DFT results

r2SCAN+rVV10 run on Li2MgAl4Te8 (C2) finished: shear modulus = 15 GPa, Young's modulus = 39 GPa